Calculated properties

* CsK₃P₂O₆F₂ (#31): r²SCAN average distance from Cs to its 7 nearest neighbors 3.051 Å